formula & symmetry & system & method & remark & mean electron effective mass [m_e] \\
\hline
Li2TeCl6 & P-31c & - & DFT-r2SCAN & - & 1.67 \\
magnesium tin oxide MgSn$_{2}$O$_{3}$ & C2/m & ε$_{biax}$ = -3% in the (001) plane, all other strains zero & DFT (LDA) & - & 0.59 \\
AgAuS$_{4}$SiZn & I$\bar{4}$ & (001)-plane biaxial strain: +1% & DFT-PBEsol & - & 0.15 \\
FSe$_{2}$ & C2/m & - & r2SCAN+D3(BJ) & doubtful & 1.22 \\
rubidium scandium gallium fluoride RbScGaF$_{7}$ & Immm & - & DFT-PBEsol & - & 0.65 \\
magnesium sodium tin telluride MgNa$_{2}$SnTe$_{4}$ & I$\bar{4}$ & - & MGGAC & - & 0.66 \\
BrI$_{11}$Mg$_{2}$Pb$_{4}$ & Pm & - & rVV10 & - & 0.27 \\
AlGa$_{7}$Se$_{5}$Te$_{3}$ & P3m1 & (0001)-plane biaxial strain: +0.75% & r2SCAN+D3(BJ) & - & 0.15 \\
MgZn3Cd6S2Te8 & P1 & - & DFT-r2SCAN & - & 0.12 \\
indium gallium sulfide InGa$_{3}$S$_{4}$ & R3m & - & MS0 & - & 0.22 \\
BaCdAsF & P4/nmm & +1.5% uniaxial strain along [001] & MN15-L & - & 0.27 \\
SnTiO3 & R-3c & - & DFT-PBEsol & doubtful & 0.75 \\
C$_{10}$H$_{22}$MnN$_{4}$O$_{16}$P$_{4}$ & P$\bar{1}$ & external pressure of 7.5 GPa & HSEsol & doubtful & 7.47 \\
lead lanthanum bismuth oxide Pb$_{2}$LaBiO$_{6}$ & C2/m & - & SOGGA & - & 0.48 \\
zirconium platinum nickel germanide Zr$_{3}$Pt$_{2}$NiGe$_{3}$ & P3m1 & - & HSEsol+SOC & - & 0.93 \\
HKNaP & P3m1 & - & DFT-r2SCAN & - & 0.31 \\
AlGa$_{3}$S$_{2}$Se$_{2}$ & P3m1 & +1.2% uniaxial strain parallel to [1$\bar{1}$00] & HSE06+D3 & - & 0.51 \\
lead cadmium tin sulfide Pb$_{2}$CdSn$_{3}$S$_{6}$ & C2/m & - & DFT-r2SCAN & doubtful & 0.19 \\
zinc tungsten molybdenum nitride Zn$_{2}$WMoN$_{4}$ & P$\bar{6}$m2 & - & SCAN+rVV10 & - & 0.49 \\
Cl$_{6}$CsNaRbY & F$\bar{4}$3m & - & DFT-PBEsol & - & 1.38 \\
O$_{8}$Pb$_{3}$Sb$_{2}$ & C2/m & ε$_{biax}$ = +3% in the (001) plane, all other strains zero & rev-vdW-DF2 & - & 0.38 \\
Se$_{3}$Sr$_{4}$Te & Imma & - & DFT (LDA) & - & 0.35 \\
barium calcium bismuth bromide BaCaBiBr & R$\bar{3}$m & keeping the BaCaSbBr lattice & DFT-HSE06 & - & 0.58 \\
O$_{2}$Te & C2/c & - & r2SCAN+rVV10 & - & 0.52 \\